Computed values

Within DFT-PBEsol, the (10-10) surface of BaCrS3 (P63/mmc) (22.8 Å film) is found to have a work function of 4.1 eV.

The (10-10) surface plane of GaRhZr (#189) (t_film = 18.7 Å) was studied in vdW-DF2, where its work function equals 4.3 eV.